Calculated properties

r2SCAN+rVV10 predicts that TlDyTe2 (R-3m) has a formation energy of the most stable exchange antisite pair of 1.93 eV. band alignment in G0W0 (on r2SCAN's bands) gives a (010)-oriented InClF2 surface (Imma) (remark: about 0.5 eV more on a face of like energy) an E_vac − E_VBM at the G0W0 level of 10.41 eV and a G0W0 electron affinity of the most stable surface of 5.68 eV.